First-principles data

r2SCAN+D3(BJ) gives Bi2Lu2AsCl (No. 156) (under 2 GPa) a lattice parameter along the a axis of 3.788 Å, a c-axis length of 25.80 Å, a calculated density of 9.098 g/cm³, a mean nearest-neighbour (NN) spacing of 2.910 Å, a smallest first-neighbour distance of bismuth of 2.807 Å and a longest Bi–neighbour distance in the first coordination sphere of 3.788 Å.
DFT-PBEsol predicts that PdK2Br4 (No. 123) has a lattice parameter along the a axis of 7.344 Å, a c-axis length of 4.300 Å, a calculated density of 3.611 g/cm³ and a mean nearest-neighbour (NN) spacing of 2.702 Å. In the lab, it shows a = 7.403, c = 4.293 Å and a density of 3.559 g/cm³.
DFT (r2SCAN) predicts that TiZr2HfN4 (No. 25) ((001) in-plane biaxial strain of -2%) has a lattice parameter along the a axis of 3.058 Å, a unit-cell edge length b of 5.276 Å, a c-axis length of 5.457 Å, a calculated density of 8.768 g/cm³, a mean nearest-neighbour (NN) spacing of 2.199 Å and a smallest first-neighbour distance of nitrogen of 2.169 Å.
DFT-PBEsol gives shandite-type Pb2Pd3S2 (-1% axial strain in the [11-20] direction) a lattice parameter along the a axis of 5.946 Å, a c-axis length of 13.85 Å, a calculated density of 9.441 g/cm³, a mean nearest-neighbour (NN) spacing of 2.497 Å, a smallest first-neighbour distance of palladium of 2.334 Å and a longest Pd–neighbour distance in the first coordination sphere of 2.336 Å. Experiment gives unstrained Pb2Pd3S2 (laflammeite, monoclinic) a density of 9.41 g/cm³ (natural mineral, calculated from X-ray cell).